* (20-21)-oriented Ta<sub>3</sub>HfC<sub>2</sub> surface (space group P-3m1, no. 164): r2SCAN surface energy 2.47 J/m2
* ScHf3Si4 (space group Pmm2), (010) surface: r2SCAN surface energy 1.79 J/m2
* (011)-oriented Al<sub>4</sub>Ag<sub>4</sub>Y<sub>3</sub> surface (space group Immm, no. 71): r2SCAN surface energy 1.27 J/m2
* SrZnO2 (space group Pnma), (011) surface: r2SCAN+rVV10 surface energy 1.40 J/m2
* (011)-oriented Al<sub>4</sub>SiC<sub>4</sub> surface (space group Pnma, no. 62): r2SCAN surface energy 1.90 J/m2
* AgGa7Si8O28 (space group P1), (1-11) surface: r2SCAN surface energy 0.97 J/m2
* PtS (space group P42/m), (101) surface: r2SCAN surface energy 1.14 J/m2
* LiThCu4 (space group F-43m), (331) surface: r2SCAN surface energy 1.44 J/m2
* (041)-oriented TiTe<sub>5</sub> surface (space group Cmcm, no. 63): optB86b-vdW surface energy 0.26 J/m2
* CaAgIn4 (space group Cmcm), (100) surface: r2SCAN surface energy 0.63 J/m2
* (221)-oriented Pt<sub>3</sub>Nd surface (space group Pm-3m, no. 221): r2SCAN surface energy 1.34 J/m2
* (021)-oriented Pt<sub>3</sub>Hf surface (space group Pmmn, no. 59): r2SCAN surface energy 2.06 J/m2
* Ti4TaIr (space group C2/m), (110) surface: r2SCAN surface energy 2.20 J/m2
* (021)-oriented In<sub>15</sub>ScPb<sub>8</sub>O<sub>40</sub> surface (space group Cm, no. 8): r2SCAN surface energy 0.76 J/m2
* (11-20)-oriented Ir<sub>3</sub>Ru<sub>4</sub> surface (space group P6<sub>3</sub>/m, no. 176): r2SCAN surface energy 3.26 J/m2
* (10-17)-oriented Hf<sub>4</sub>CaN<sub>5</sub> surface (space group R-3m, no. 166): r2SCAN surface energy 1.73 J/m2
* Fe2Pt (space group I41/amd), (116) surface: r2SCAN surface energy 1.96 J/m2
* Lu3Ni2Ga4 (space group Pnma), (100) surface, no spin: r2SCAN surface energy 1.46 J/m2
* (101)-oriented Al<sub>7</sub>Fe<sub>5</sub>Er surface (space group Imm2, no. 44): r2SCAN surface energy 1.89 J/m2
* HfGeAs (space group P4/nmm), (001) surface: r2SCAN surface energy 0.85 J/m2
* (100)-oriented α-AlBaF<sub>5</sub> surface: r2SCAN surface energy 0.55 J/m2
* Ag8In7RhTe8Se8 (space group C2), (24-1) surface: r2SCAN+rVV10 surface energy 0.46 J/m2
* (103)-oriented Pd<sub>7</sub>ScSi<sub>2</sub> surface (space group I4/mmm, no. 139): r2SCAN surface energy 1.55 J/m2
* (311)-oriented AgRuSc<sub>2</sub> surface (space group Fm-3m, no. 225): r2SCAN+rVV10 surface energy 1.92 J/m2